DFT results

BaSrAuGeSi2 (#69) by DFT (r2SCAN) -> reflectance (450 nm) 41 %, reflectance (550 nm) 44 %, reflectance (633 nm) 42 %, reflectance (650 nm) 41 %
LuNiAl4 (#63) by DFT (r2SCAN) -> electrons per atom (filled shells, Lu 5d) 2.5, band centre from the Fermi level (filled shells, Lu 5d) -2.75 eV, electrons per atom (filled shells, Lu 4f) 14, band centre from the Fermi level (filled shells, Lu 4f) -5.01 eV, electrons per atom (filled shells, Ni 3d) 8.9, band centre from the Fermi level (filled shells, Ni 3d) -2.68 eV
Sc4Co3Ga (#123) by DFT (r2SCAN) -> magnetic moment 0.27 μB per atom
MgZn10In (#47) by DFT (r2SCAN) -> states at the Fermi level 0.30 per eV per atom